According to r2SCAN+rVV10, a tin atom occupying an iron lattice site (SnFe) in fct iron platinum (1 in 16) has a density of states N(E) averaged over approximately E_F ± 0.4 eV of 0.576 states/eV per atom, a spin polarization near the Fermi level of -54.20 %, a M_tot per cell of 53.47 μ_B and a highest spin magnetic moment among all atomic sites of 3.318 μ_B.
According to GGA-PBEsol, InPtZr (space group F-43m, No. 216) (remark: doubtful: the average over energy may be far from the value at the Fermi level itself, and can even change the other way) has a density of states N(E) averaged over approximately E_F ± 0.4 eV of 1.223 states/eV per atom.
According to EAM (force field), AlCu6 (space group R-3m, No. 166) has a volume per atom of 12.2 Å3/atom.
At the WC level, In substituting for Ge (site 4 of 8) in SnGe8C (space group Cm) (1 in 24) shows a density of states N(E) averaged over approximately E_F ± 0.4 eV of 0.154 states/eV per atom.
At the r2SCAN+rVV10 level, Ni4Pt8VTa3 (space group I222, No. 23) (remark: doubtful: it includes the strain energy of another functional's geometry) shows a mixing energy relative to TaPt2Ni and VPt2Ni in the I-4m2 structure of 1.157 meV atom⁻¹.
According to HSE, the iron difluoride(010) surface (space group Pbcn, No. 60) (11.5 Å film) (remark: not the ground state; doubtful) has a theoretical band-gap energy of 3.23 eV.
According to PET-OMAD-S (machine-learned potential), neutral nitrogen on the arsenic site (NAs) (site 1 of 2) in Al4NAs3 (space group C2, No. 5) (48-atom cell, from the pure elements) has an E_form of -1.57 eV.
At the r²SCAN level, the TaTi2Ge2(100) surface (space group P4/mbm, No. 127) (13.5 Å film) shows a theoretical band-gap energy of 0.00 eV.